{"compound": "Ni2Pd4Ge3", "space_group": "Amm2", "system": "ε_biax = +1% in the (001) plane", "method": "MACE-MPA-0 (machine-learned potential)", "E_strained − E_unstrained [meV per atom]": 1.112, "half-trace of the in-plane stress tensor (compression negative) [GPa]": 1.277}
{"compound": "PbS", "space_group": "P63mc", "system": "+2% biaxial strain in the (0001) plane, other dimensions held", "method": "rev-vdW-DF2", "E_strained − E_unstrained [meV per atom]": 4.980, "half-trace of the in-plane stress tensor (compression negative) [GPa]": 1.376}
{"compound": "Cu2CdSnTe4", "space_group": "I-42m", "system": "+3% [110] uniaxial strain, lateral dimensions fixed", "method": "PBEsol", "E_strained − E_unstrained [meV per atom]": 6.230, "uniaxial stress (tension positive) [GPa]": 2.321}
{"compound": "HfScIr2", "space_group": "P42/mmc", "system": "+2.4% [100] uniaxial strain", "method": "PBEsol", "remark": "doubtful", "E_strained − E_unstrained [meV per atom]": -7.315}
{"compound": "87R-silicon carbide", "system": "under biaxial strain of +2.4% in the (11-20) plane, other dimensions fixed", "method": "r2SCAN", "E_strained − E_unstrained [meV per atom]": 21.31, "half-trace of the in-plane stress tensor (compression negative) [GPa]": 13.13}
{"compound": "HgInAsSe", "space_group": "R3m", "system": "+2.25% shear strain between [1-100] and [11-20]", "method": "r2SCAN", "E_strained − E_unstrained [meV per atom]": 1.051, "shearing stress [GPa]": 0.529}
{"compound": "Ba2Cu4Sn3Bi", "space_group": "P-4m2", "system": "ε_biax = -2% in the (100) plane", "method": "PET-MAD-S 1.6 (machine-learned potential)", "E_strained − E_unstrained [meV per atom]": 6.344, "half-trace of the in-plane stress tensor (compression negative) [GPa]": -2.214}
{"compound": "Ru2NiAl2", "space_group": "I4mm", "system": "+2.4% uniaxial strain along [001]", "method": "PET-OMat-S (machine-learned potential)", "E_strained − E_unstrained [meV per atom]": 2.751, "uniaxial stress (tension positive) [GPa]": 2.813}